Crystal	Theory	Remark	Mo-Cl bond length within the adsorbate [Å]
Mo(CH3)Cp2Cl adsorbed on Mo(110)	rev-vdW-DF2	some starts fell apart, so it may be short-lived	2.68